{"formula": "reaction of adsorbed MoO2I2 with adsorbed H to give adsorbed MoO2I and adsorbed HI on Mo(110) pre-covered with 10.7 H atoms per nm²", "case": "surface cell area 1.12 nm²", "xc": "optB88-vdW//rev-vdW-DF2", "remark": "the same calculation in rev-vdW-DF2 missed its lab check on clean surfaces' barriers; it may split as it lands; only an estimate, as no saddle converged", "activation barrier from the separately adsorbed reactants [eV]": 2.37}